MnGa₂S₄ (space group I4̄, tetragonal), (001) in-plane biaxial strain of -1.5%
functional: DD-r2SCANH
maximum local spin moment: 4.475 μB

MgLa₂VO₆ (space group R3̄, rhombohedral)
functional: HSE06 hybrid DFT
maximum local spin moment: 0.834 μB